Simulation summary

r²SCAN predicts that a (111) slab of cubic AlIrW (#216) has a surface formation energy of 2.4 J m⁻².